DFT results

sapphire (aluminum oxide), nearest-neighbor C_Al–V_Al pair, charge -1, spin 1/2, about C1 symmetry, nucleus: Al with 6 O at 1.84 to 1.98 Å, 1.87 Å from the atom with the most spin / PBEsol on HSE06 geometries (remark: the isotropic part lacks core polarization) / isotropic ²⁷Al hyperfine coupling a: -14.6 MHz / axial ²⁷Al hyperfine coupling b (A∥ = a + 2b): 0.84 MHz
wurtzite aluminum nitride, nearest-neighbor V_Al–H_i pair, charge -1, spin 1/2, about Cs symmetry, nucleus: Al with 4 N at 1.87 to 1.90 Å, 1.87 Å from the atom with the most spin / r²SCAN on HSE06 geometries (remark: the isotropic part lacks core polarization) / isotropic ²⁷Al hyperfine coupling a: -26.7 MHz / axial ²⁷Al hyperfine coupling b (A∥ = a + 2b): 0.92 MHz